When a single Co adatom on the Ta_0.75Zn_0.25 top layer of Ta(110) is calculated with r2SCAN+rVV10 (remark: functionals disagree on its spin; the added element's arrangement is assumed), the exchange-reaction energy with a surface atom is -0.781 eV.
We ran PBEsol on HSE06 geometries on Cu replacing Y in cubic Y<sub>2</sub>O<sub>3</sub> (Ia-3) (charge +1, spin 1/2, on the Y site with 6 O at a mean 2.28 Å, about C1 symmetry, nucleus: O with 3 Y at 2.27 to 2.37 Å, with the most spin) and found that its ¹⁷O Fermi contact term is -22.7 MHz, its anisotropic ¹⁷O hyperfine coupling constant b (A∥ = a + 2b) is -89.0 MHz, its ¹⁷O quadrupolar coupling constant C<sub>Q</sub> is -9.99 MHz and its spin density integrated over the atom's Voronoi cell is 0.610 electrons.
When Te replacing O in monoclinic HfO<sub>2</sub> (charge +1, spin 1/2, on the O site with 3 Hf at a mean 2.08 Å, about C1 symmetry, nucleus: Hf with 6 O at 2.02 to 2.26 Å and 1 Te at 2.93 Å, 2.93 Å from the atom with the most spin) is calculated with HSE06 (remark: this charge is never the stable one; the isotropic part lacks core polarization), the hafnium-177 hyperfine interaction tensor eigenvalue closest to zero is 10.8 MHz, the intermediate-magnitude principal value of the ¹⁷⁷Hf hyperfine tensor is 11.1 MHz and the largest-magnitude principal value of the ¹⁷⁷Hf hyperfine tensor is 16.3 MHz.
We ran r2SCAN on an In atom (bonded to 6 O; 3.08 Å from the defect) at an O vacancy with one H 4.4 Å away (charge +1; as H on metal; the missing O was bonded to 1 In and 2 Ga; the metals nearest to the vacant site are Ga at 2.1 Å, Ga at 2.5 Å, In at 2.7 Å, In at 3.1 Å and Ga at 3.2 Å) in amorphous In-Ga oxide (In:Ga = 2:1) (remark: such values missed their lab check, which had only other elements; a learned potential made the glass) and found that its indium-115 quadrupolar coupling C_Q is 271 MHz and its EFG asymmetry parameter η is 0.37.
We ran G0W0@ωB97X-D3(BJ)//ωB97X-D3(BJ) on gaseous Zn(O2CH) (name: (formato)zinc) (remark: not checked against measurements) and found that its binding energy of occupied level 13 counted down from the HOMO, degenerate levels counted once is 20.4 eV, its binding energy of occupied level 14 counted down from the HOMO, degenerate levels counted once is 30.5 eV and its binding energy of occupied level 15 counted down from the HOMO, degenerate levels counted once is 33.5 eV.
We ran r2SCAN+rVV10 on monoclinic (P21/c) Hf0.5Zr0.5O2 with La on 9.38% of the cation sites and P on 9.38% of the cation sites (stress-free, one quasi-random Hf13Zr13La3P3O64 cell) and found that its calculated density is 7.250 g/cm3 and its ω<sub>eff</sub> of the polar phonons is 299 1/cm.
When the reaction Mo(CH2CHCH2)Cp(CO)2* → Mo(CH2CCH2)Cp(CO)2* + H* on Mo(321) precovered with 1.8 CH2CHCH2 per nm² (1.67 nm² cell) is calculated with harmonic transition-state theory on optB88-vdW//rev-vdW-DF2 (remark: the same calculation in rev-vdW-DF2 missed its lab check on clean surfaces' barriers; the layer rearranges into a higher form than its reference, and a lower one may exist; an adsorbate's ring lies on the surface, and has nearly left its metal; the search may have missed a lower arrangement of the layer; may be too fast, as any rise to the separated fragments isn't counted), the log10 k<sub>f</sub>(200 °C) in s⁻¹ is 3.8, the log10 k<sub>f</sub>(300 °C) in s⁻¹ is 5.6 and the log10 k<sub>f</sub>(400 °C) in s⁻¹ is 6.8.
We ran rev-vdW-DF2 on the band of the umbrella of GeH3 bonded to Ge (mixed with the umbrella of GeH3 bonded to Si; one mode per cell) at the reacting site after the step Ge2H6(g) → GeH3* + GeH3* (at two bonded surface atoms (bare Si and bare Ge)) on otherwise H-terminated Si(110) (in-plane cell area of 1.3 nm²) (remark: the product may have lower forms) and found that its harmonic frequency is 740 1/cm.